At the r²SCAN+rVV10 with HSE06 band edges level, a Vac<sub>I</sub> center in I<sub>4</sub>Nb [#36] (site 8b at 0.24 0.24 0.84) shows a N<sub>unpaired</sub> (q = +1) of 0.00 and a N<sub>unpaired</sub> (q = 0) of 1.
At the hybrid DFT (HSE06) level, the (0001) surface of HgGa2Se2 [R-3m] (ending in Se over Ga, from the bulk band edges) shows an EA of 3.79 eV.
At the DFT (r2SCAN) level, a Si<sub>Zr</sub> center in monoclinic O<sub>2</sub>Zr [#14] (remark: some electrons of Si_Zr(-2) may be the host's own) shows a double acceptor level (-1/-2) above E<sub>v</sub> of 4.20 eV.
According to r²SCAN+rVV10 with HSE06 band edges, a Vac<sub>La</sub> center in Bi<sub>4</sub>Cu<sub>3</sub>La<sub>3</sub> [#220] has an acceptor level (0/-1) above E<sub>v</sub> of 0.06 eV, an acceptor level (0/-1) below E<sub>c</sub> of 0.48 eV, a double acceptor level (-1/-2) above E<sub>v</sub> of 0.17 eV, a double acceptor level (-1/-2) below E<sub>c</sub> of 0.36 eV, a triple acceptor level (-2/-3) above E<sub>v</sub> of 0.23 eV and a triple acceptor level (-2/-3) below E<sub>c</sub> of 0.30 eV.
According to r²SCAN+U, MgNi<sub>4</sub>O<sub>8</sub>(10-14) surface [#166] (top layer half a layer of Ni, then 2 O) has a local magnetic moment of the topmost Ni atoms of 0.08 μB.
At the r²SCAN+rVV10 level, GaNSr<sub>6</sub> [#12] shows a local magnetic moment on Ga of 0.19 μB and a local magnetic moment on N of 0.03 μB.
According to r²SCAN with HSE06 band edges, a Mg<sub>La</sub> center in BiLaO<sub>4</sub> [#15] (in equilibrium with the phases into which the crystal would decompose) (remark: further charges may be stable) has a ΔH<sub>f</sub> (E<sub>F</sub> = E<sub>VBM</sub> + E<sub>g</sub>/2) of 2.32 eV.
According to DFT (r2SCAN), a dilute Zn solute in V5S4 [I4/m] (remark: it replaces S; with a chemical potential of -2.64 eV for the replaced atom) has an impurity solution energy relative to its pure element of 0.82 eV.
According to r²SCAN+rVV10 with HSE06 band edges, H vacancy in Li(NH3)BH4 [Pnma] (site 4c at 0.26 0.25 0.95) has an emission FWHM at 300 K for hole capture in charge state 0 of 0.98 eV.
According to r²SCAN+rVV10 with HSE06 band edges, a Bi<sub>Pb</sub> center in galena (PbS) (in the growth that favours it most) (remark: further charges may be stable) has an E<sub>form</sub> at the VBM (q = +1) of -0.39 eV and an E<sub>form</sub> at the VBM (q = 0) of 0.41 eV.
At the r²SCAN with HSE06 band edges level, Be on B's site in Cd2B2O5 [P-1] (site 2i at 0.32 0.87 0.18) shows a N<sub>unpaired</sub> (q = +1) of 0.00, a N<sub>unpaired</sub> (q = 0) of 1 and a N<sub>unpaired</sub> (q = -1) of 0.00.
According to DFT (r2SCAN), the (010) surface of CuSO4 [Pnma] (ending in half a plane of O over half a plane of SO2, half a plane of O and Cu) has an out-of-plane displacement of outer oxygen atoms (positive away from the slab centre) of 0.05 Å.
According to r²SCAN+rVV10, the (101) surface of chalcopyrite CdSnAs2 [I-42d] (ending in half a plane of Cd over As and Sn) has a vacuum work function of 4.94 eV.
At the DFT (r2SCAN) level, C<sub>3</sub>Hf<sub>2</sub>Ta<sub>2</sub>(001) surface [#12] (top layer Ta, then C) shows an out-of-plane displacement of outer tantalum atoms (positive away from the slab centre) of -0.14 Å.
According to r²SCAN with HSE06 band edges, O vacancy in KBePO4 [Pna21] (site 4a at 0.01 0.59 0.01, in the growth that favours it most) (remark: further charges may be stable; From another starting structure this defect rearranged the whole cell, so a lower form exists, its energies are upper limits, and its levels may be wrong) has a ΔH<sub>f</sub> (E<sub>F</sub> = E<sub>VBM</sub> + E<sub>g</sub>/2) of 1.26 eV.
At the r²SCAN+rVV10 level, the (0001) surface of HfS2 [R-3m] (ending in S over Hf, S and S) shows a cleavage energy E<sub>cl</sub> of 19.4 meV/Å² and a scalar surface stress ½ Tr f (positive if tensile) of -0.1 N/m.